Computed values

HSE06 predicts that a complex of fluorine substituting for oxygen and a hydrogen interstitial defect in α-SnO (space group P4/nmm) has a (2+/0) CTL below the CBM of 0.36 eV.